Al2 Ru3 Ti1 in Cmmm, (010) surface plane, film 19.0 angstroms in thickness by HSE06 => calculated energy gap 0.00 eV
AlVO4 in Cmcm by evGW@r²SCAN => calculated energy gap 6.77 eV
potassium hexafluoroarsenate(V) (KAsF6) in R-3m, (11-20) surface plane, film 7.5 angstroms in thickness by PBEsol => calculated energy gap 5.57 eV
trimanganese silicide (Mn3Si) in R-3m by PBEsol+DMFT => calculated energy gap 0.00 eV; vs experiment: Mn3Si (Fm-3m): band gap 0 eV (metallic, no gap)